{"formula": "interface between FeB4 and InAlP2 (001)", "xc": "r2SCAN", "interface energy [J/m²]": 1.77}
{"formula": "TiAl (101)/HfO2 (100) (polar orthorhombic hafnia structure) stack", "xc": "r2SCAN+rVV10", "remark": "this method failed a lab check: a work of adhesion's change between two substrates", "work of separation [J/m²]": 2.09, "work of adhesion (at most twice the metal's surface energy) [J/m²]": 2.09, "contact angle [degrees]": 89}